Cs1 F6 Na1 Pb1 [P312] by r²SCAN+SOC -> VB spin splitting 43 meV, CB spin splitting 0.00 meV
Pa1 Pb2 S6 Sc1 [R3] by r²SCAN+SOC -> VB spin splitting 25 meV, CB spin splitting 40 meV, CB spin-splitting coefficient α 0.24 eV Å
O9 W2 Y2 [P-1] by r²SCAN+SOC -> VB spin splitting 0.00 meV, coefficient α of the SOC-induced valence-band spin splitting 0.00 eV Å, CB spin splitting 0.00 meV, CB spin-splitting coefficient α 0.00 eV Å
Cu1 Rh1 Se2 [R-3m] by r²SCAN+SOC -> VB spin splitting 0.00 meV, coefficient α of the SOC-induced valence-band spin splitting 0.00 eV Å, CB spin splitting 0.00 meV, CB spin-splitting coefficient α 0.00 eV Å
C4 Cs1 F9 O3 S1 [P21] by r²SCAN+SOC -> VB spin splitting 0.00 meV, CB spin splitting 0.00 meV
Hf2ON2 [P1] by r²SCAN+SOC -> VB spin splitting 22 meV, CB spin splitting 0.00 meV, CB spin-splitting coefficient α 0.06 eV Å
Cr1 Li2 O6 Po1 [R3] by r²SCAN+SOC -> VB spin splitting 33 meV, CB spin splitting 94 meV
C7H9NOS [P21/c] by r²SCAN+SOC -> VB spin splitting 0.00 meV, coefficient α of the SOC-induced valence-band spin splitting 0.00 eV Å, CB spin splitting 0.00 meV, CB spin-splitting coefficient α 0.00 eV Å
B6 Ge2 O16 Sr3 [P-1] by r²SCAN+SOC -> VB spin splitting 0.00 meV, coefficient α of the SOC-induced valence-band spin splitting 0.00 eV Å, CB spin splitting 0.00 meV, CB spin-splitting coefficient α 0.00 eV Å
Li1 O12 P4 Rh1 [C2/c] by r²SCAN+SOC -> VB spin splitting 0.00 meV, coefficient α of the SOC-induced valence-band spin splitting 0.00 eV Å, CB spin splitting 0.00 meV, CB spin-splitting coefficient α 0.00 eV Å
Br2 K5 O4 Sb1 [Amm2] by r²SCAN+SOC -> VB spin splitting 1 meV, CB spin splitting 0.00 meV
Cs2 P2 Si1 [Ibam] by r²SCAN+SOC -> VB spin splitting 0.00 meV, coefficient α of the SOC-induced valence-band spin splitting 0.00 eV Å, CB spin splitting 0.00 meV, CB spin-splitting coefficient α 0.00 eV Å